compound	space group	case	method	remark	result
MgMn₂Pd₅	#12	Ag-on-Pd substitution (Ag_{Pd}) (next to 2 Mg, 4 Mn and 6 Pd), substitution level 1/20	BEEF-vdW	doubtful: it includes the strain energy of another functional's geometry	substitution energy 0.76 eV
ScHfCu	#107	neutral antisite Hf on the Sc sublattice (Hf_{Sc}), 27-atom supercell, referenced to the pure elements	r2SCAN+D3(BJ)	-	defect formation energy -0.18 eV